Calculated properties

Q: What does PBE with spin-orbit coupling give for L12 Fe3Ga (No. 221)?
A: The magnetostriction constant λ_100 (PBE) is -282 ppm, the magnetostriction constant λ_111 (PBE) is 11 ppm and the polycrystalline magnetostriction in PBE is -106 ppm.